Simulation summary

Na₄AgCl₅ (Immm, No. 71), point defect I(Cl) (site 2 of 3), on 1 of 15 sublattice sites by PBE -> a-axis lattice constant 4.050 Å, unit cell dimension b 5.756 Å, cell length c 20.21 Å, ⟨d_NN⟩ (dopant site, 6-fold coordination) 3.060 Å, atomic volume change ΔΩ/Ω_0 3.679 %
berlinite-type gallium(III) phosphate by r2SCAN (remark: doubtful) -> harmonic average of the effective mass of holes over crystal directions 8.048 m₀
Ge₃Si₂C (P3m1, No. 156), (112̄0) slab, slab thickness = 7.4 Å by PBE+D3 -> valence band maximum below the vacuum level 4.7 eV
In₄NPAs₂ (Cm, No. 8), (010) slab, slab thickness = 8.3 Å by PBE -> valence band maximum below the vacuum level 5.1 eV
MnFeO₂ (I4₁/amd, No. 141), (001) slab, slab thickness = 8.9 Å by PBE -> average DOS within approximately ±0.2 eV of the Fermi level 0.641 states/eV per atom, spin polarization near E_F -46.74 %, maximum site-projected spin moment 4.151 μB
rutile-type chromium(IV) oxide, (100) slab, slab thickness = 8.8 Å by LDA (remark: doubtful: it includes the strain energy of another functional's geometry) -> surface energy per unit area 1.5 J/m^2
PtNiSi₂ (Pmn2₁, No. 31), (100) slab, slab thickness = 8.8 Å by MACE-MPA-0 (machine-learned potential) -> surface energy per unit area 1.6 J/m^2
Li₂CrF₆ (P4₂/mnm, No. 136), point defect Sb(Cr), on 1 of 4 sublattice sites by PBEsol -> a-axis lattice constant 4.610 Å, cell length c 8.971 Å, ⟨d_NN⟩ (dopant site, 6-fold coordination) 1.908 Å, atomic volume change ΔΩ/Ω_0 2.906 %
TaNbAsP (Pmm2, No. 25) by MACE-MPA-0 (machine-learned potential) -> enthalpy of formation -0.7 eV/atom
In₂Ga₆As₆BiP (Imm2, No. 44) by PET-MAD-S 1.6 (machine-learned potential) -> enthalpy of formation -0.3 eV/atom
Pt₅PdSi₃ (C2, No. 5), (100) slab, slab thickness = 12.3 Å by PBE -> surface energy per unit area 1.3 J/m^2
PdRuSi (P6̄2m, No. 189) by PBE -> total magnetic moment per atom 0.1 μB/atom
In3NAs2 (P3m1), neutral As interstitial, 24-atom cell, from the pure elements by PBEsol -> formation enthalpy 0.9 eV
Heusler MnNi₂Sb (Fm3̄m, No. 225), (110) slab, slab thickness = 8.4 Å by LDA -> work function 4.5 eV
AuCuSn2 (P-3m1) by PBEsol (remark: doubtful: it includes the strain energy of another functional's geometry) -> enthalpy of formation -0.1 eV/atom
Cd2SbPS6 (Cm), sheet, 1 layer by PBE+D3 (remark: doubtful) -> CBM depth below vacuum 4.9 eV
TiRhCoAl (P4mm, No. 99) by PBE (remark: doubtful: it includes the strain energy of another functional's geometry) -> enthalpy of formation -0.7 eV/atom
Zn5HgS4Se2 (Cm) by PBEsol -> electron effective mass 0.12 m₀
ZrAlB₄ (Pmmm, No. 47), point defect Al(Zr)⁰, simulation box of 24 atoms by PBE -> average DOS within approximately ±0.4 eV of the Fermi level 0.189 states/eV per atom
CuTaO₃ (Cmcm, No. 63), point defect V(Cu)⁰, simulation box of 30 atoms by PBE -> net spin magnetisation per cell 1 μB, maximum site-projected spin moment 0.256 μB
CsTlClBr (P4mm, No. 99), (110) slab, slab thickness = 13.7 Å by PBE -> surface energy per unit area 0.1 J/m^2
SrTiTe₃ (P6₃/mmc, No. 194) by LDA (remark: doubtful: it includes the strain energy of another functional's geometry) -> enthalpy of formation -0.9 eV/atom
WMoSi₄ (P2₁/m, No. 11), point defect Oᵢ⁰, simulation box of 24 atoms by r2SCAN -> average DOS within approximately ±0.4 eV of the Fermi level 0.138 states/eV per atom
GaAl₄As₅ (Cm, No. 8), point defect Alᵢ⁰, 30-atom supercell, referenced to the pure elements by PBEsol (remark: doubtful: it includes the strain energy of another functional's geometry) -> formation enthalpy 3.0 eV
α-tungsten monocarbide, point defect P(C), biaxial ε_∥ = +0.5% on (0001), doping level 1/18 by PBE -> average DOS within approximately ±0.4 eV of the Fermi level 0.135 states/eV per atom
Bi2Te3-type indium sesquitelluride, 2D slab, 2-layer slab by PBE+D3(BJ) -> average DOS within approximately ±0.2 eV of the Fermi level 0.356 states/eV per atom
wurtzite lithium chloride, (112̄0) slab, slab thickness = 9.8 Å by PBE+D3(BJ) -> CBM depth below vacuum 1.7 eV
In₃GaSbP₃ (R3m, No. 160) by PET-MAD-S 1.6 (machine-learned potential) -> cell volume per atom 26 Å3/atom
YScAl₂O₆ (R3, No. 146) by MACE-MPA-0+D3(BJ) (machine-learned potential) -> C44 80.98 GPa, max. Γ phonon freq. (computed cell) 710.9 cm⁻¹, formation energy referenced to the R3 phases of YAl₃O₆ and YSc₃O₆ 61.21 meV atom⁻¹, ν_VRH 0.290, polycrystalline longitudinal elastic wave velocity v_l 8.198 km s⁻¹, v_t (polycrystal) 4.455 km s⁻¹
aluminium diboride (AlB₂) (P6/mmm, No. 191), (112̄0) slab, slab thickness = 10.5 Å by LDA -> average DOS within approximately ±0.2 eV of the Fermi level 0.168 states/eV per atom
low quartz (silicon(IV) oxide), (0001) slab, slab thickness = 5.5 Å by PW91 (remark: doubtful: it includes the strain energy of another functional's geometry) -> surface energy per unit area 2.3 J/m^2; vs expt.: SiO2 (quartz, P3121): mean surface energy 0.78 J/m² (powder)
BeHg₂Zn (P2₁, No. 4), (001) slab, slab thickness = 12.6 Å by PW91 -> work function 4.4 eV